{"formula": "β-Si3N4(10-10) with NH2 and NH coverages of 4.5 and 4.5 nm⁻²", "case": "etch step (*N)2Si(OH)2 + H2O(g) → (*N)Si(OH)3 + *NH (H2O breaking the Si-N back bond, with a neighbouring group of the surface as the proton's relay; once the site has reacted with 1 H2O), A_cell = 1.32 nm²", "xc": "transition-state theory on RPBE//r2SCAN+rVV10", "remark": "r2SCAN+rVV10 missed its lab check on barriers", "log10 of the rate of crossing the barrier in s⁻¹ (from the gas at 1 Torr, per free site, 25 °C)": -25.6, "log10 of the rate of crossing the barrier in s⁻¹ (from the gas at 1 Torr, per free site, 250 °C)": -13.6, "log10 of the rate of crossing the barrier in s⁻¹ (from the gas at 1 Torr, per free site, 600 °C)": -7.1, "log10 of the rate constant of crossing the barrier in s⁻¹ (from the adsorbed state, 25 °C)": -18.9, "log10 of the rate constant of crossing the barrier in s⁻¹ (from the adsorbed state, 250 °C)": -5.5}
{"formula": "intermediate in the gas-phase ligand-exchange reaction CuI + AlH(CH3)2 → CuH + Al(CH3)2I", "case": "singlet state, after bond formation but before bond cleavage", "xc": "ωB97M-V//ωB97X-D3(BJ)", "remark": "not checked against measurements", "enthalpy at 298 K relative to the separated reactants [kJ/mol]": -160.7}
{"formula": "the reaction Zr(CH3O)(MeCp)2(CH3)* → Zr(CH3O)(MeCp)2* + CH3* on Si-terminated ZrSi2(021) (axes c < a < b)", "xc": "harmonic transition-state theory on optB88-vdW//rev-vdW-DF2", "remark": "the same calculation in rev-vdW-DF2 missed its lab check on barriers; only an estimate, as no saddle converged", "log10 of the forward rate constant in s⁻¹ (200 °C)": 11.3, "log10 of the forward rate constant in s⁻¹ (300 °C)": 11.8, "log10 of the forward rate constant in s⁻¹ (400 °C)": 12.1, "log10 of the backward rate constant in s⁻¹ (300 °C, per site at unit coverages)": 3.1, "log10 of the reaction probability per collision from the gas (300 °C)": 0.0}
{"formula": "alpha-quartz SiO2", "sg": "P3221", "case": "Ge on Si's site next to interstitial Na, charge 0, spin 1/2, about C1 symmetry, nucleus: Ge with 4 O at 1.82 to 1.91 Å, part of the defect and with the most spin", "xc": "DD-PBE0 on HSE06 geometries", "remark": "this charge is never the stable one", "quadrupole coupling eQVzz/h of ⁷³Ge [MHz]": -48.1, "net spin on the atom (in its Voronoi cell) [electrons]": 0.528}